* Pb2CdSTe2 (P-3m1), (11-20) surface, 13.0 Å film: MS1 (remark: doubtful: the cells may differ in a second way, such as a distortion that only some of them made, so their differences needn't come from the stated change) ionization potential 4.85 eV
* Ga4PAsSb2 (I-4): GW (G₀W₀@r2SCAN) calculated widest gap near the Fermi level 1.313 eV, calculated gap between filled and empty levels 1.313 eV
* copper(II) cyanamide (Cmcm), two-dimensional crystal, layer number N = 1: LDA (remark: doubtful: it includes the strain energy of another functional's geometry) energy of formation 0.32 eV per atom
* cadmium mercury telluride (CdHgTe2) (P3m1), neutral Cd on the Te site (Cd_Te) (site 6 of 6), 36-atom supercell, elemental reference states: PBEsol defect formation energy 1.93 eV
* MoWSSe3 (P21/m): r2SCAN+D3(BJ) volume 19.9 Å³ per atom
* cobalt silicide (Co5Si3) (P63/mcm), neutral missing Co atom (V_Co) (15-fold site), 32-atom host supercell, Co-rich regime: r2SCAN (remark: doubtful) defect formation energy 0.49 eV
* tin hafnium selenide (SnHfSe3) (P21/m): LDA (remark: doubtful: it includes the strain energy of another functional's geometry) energy of formation -0.88 eV per atom
* Ti2Ru3Ni2Al3 intermetallic (P4mm), (110) face, 8.5 Å thick layer: HISS (remark: doubtful: it includes the strain energy of another functional's geometry) surface energy 2.53 J/m²